Computed values

## ZnGeO3 (C2/c)
HSE results
calculated minimum direct energy gap: 4.03 eV
calculated band gap with SOC: 3.87 eV

## Mg3Cu2 (P4132), (100) slab
r²SCAN results
γ_surf: 1.1 J/m^2